DFT results

Task: estimate the r2SCAN+rVV10 result for a two-dimensional (2D) nanosheet of CrH2O2 [No. 36] (layer number N = 1) (remark: not the ground state).
Answer: ionization energy 2.9 eV